Calculated properties

HSE06-D3(BJ)//r2SCAN+rVV10 with a CCSD(T) cluster correction gives the reaction O-Al(iBu)2* → O-AlH(iBu)* + Me2C=CH2 (β-hydride elimination; following O-H* + Al(iBu)3 → O-Al(iBu)2* + isobutane; the grafted Al is bonded to one O and one OH of the surface) on α-cristobalite SiO<sub>2</sub>(101) surface with 4.9 single silanol groups/nm² (1.63 nm² surface cell) (remark: not checked against measurements; a higher saddle may lie on the way) an E<sub>a</sub> of 2.00 eV and a reverse activation energy relative to the adsorbed products of 0.72 eV.
ωB97M-V//r2SCAN+rVV10 predicts that the reaction Ge-H* + AlMe3 → Ge-AlMe2* + CH4 (ligand exchange on a hydrogen-ended surface) on Ge(111) whose outermost Ge atoms each hold one H (surface cell area 1.25 nm²) (remark: not checked against measurements) has an activation barrier relative to the adsorbed state of 1.12 eV, a transition-state energy relative to the separated reactants of 0.66 eV, a reverse activation energy from the adsorbed products of 1.74 eV and an overall energy barrier including desorption (largest rise from any state to a later one) of 1.12 eV.
HSE06-D3(BJ)//r2SCAN+rVV10 with a ωB97M-V cluster correction predicts that the etch step (*Ge)(*Si)Ge(OH)2 + H2O(g) + H2O(g) → (*Ge)Ge(OH)3 + *SiH + H2O(g) (H2O breaking the Ge-Si back bond, with a second H2O as the proton's relay; once the site has reacted with 1 H2O) on Si<sub>0.5</sub>Ge<sub>0.5</sub>(100)-(2×1):H (one H per dimer atom) (at the Ge coordinated before reaction to two O (1.79, 1.80 Å), one Si (2.40 Å) and one Ge (2.44 Å), the 2.40 Å bond breaking, 1.22 nm² cell) (remark: r2SCAN+rVV10 missed its lab check on barriers; a lower path may exist; one random arrangement of the alloy) has an activation barrier relative to the adsorbed reactants of 2.44 eV, a transition-state energy relative to the separated reactants of 1.50 eV and a reverse activation energy relative to the adsorbed products of 1.75 eV.
rev-vdW-DF2//r2SCAN+rVV10 predicts that the reaction Si3H8(g) + H* → SiH3* + Si2H6(g) (exchange with a surface group; the molecule's Si atom gives one of its own H atoms to the leaving group, and takes the surface's) at a surface Si atom at a step's edge on H-covered Si(001)-2×1 with unrebonded SB steps (4.73 nm² cell) (remark: not checked against measurements) has a forward activation energy, maximum minimum-to-transition-state rise of 1.54 eV and an E<sub>rev</sub>‡, largest minimum-to-saddle rise of 1.55 eV.
r2SCAN+rVV10 gives the reaction PH3(g) → PH2* + H* (dissociative adsorption; PH2 goes to the Ga atom and H to the As atom) at two top atoms that face each other across a trough (bare Ga and bare As) on clean GaAs(110) (1.35 nm² cell) (remark: this method missed its lab check on barriers) an activation barrier relative to the adsorbed state of 0.67 eV, a transition-state energy relative to the separated reactants of -0.15 eV and an activation energy for the back reaction of 0.13 eV.
HSE06-D3(BJ)//r2SCAN+rVV10 predicts that the reaction N-H* + Al(NMe2)3 → N-Al(NMe2)2* + HNMe2 (first ligand exchange) on (0001)-oriented beta-Si<sub>3</sub>N<sub>4</sub> with surface concentrations of 6.0 NH<sub>2</sub>/nm2 and 6.0 NH/nm2 (1.50 nm² surface cell) (remark: r2SCAN+rVV10 missed its lab check on barriers) has an energy barrier relative to the adsorbed reactants of 0.60 eV, a transition-state energy relative to the separated reactants of -0.86 eV and a reverse activation energy relative to the adsorbed products of 1.09 eV.